DFT results

Formula & Symmetry & Theory & Unit cell dimension a [angstrom] & Lattice constant c [angstrom] & D$_{calc}$ [g/cc] & ⟨d$_{NN}$⟩ [angstrom] & observed \\
\hline
AgNO3 & R3m & DFT (PBEsol) & 5.050 & 8.208 & 4.669 & 1.529 & AgNO3 (Pbca): density = 4.35 g/cm³ (298 K) \\